- Ruddlesden-Popper strontium orthotitanate(001) surface, 12.5 Å slab: HSEsol calculated smallest direct gap 3.603 eV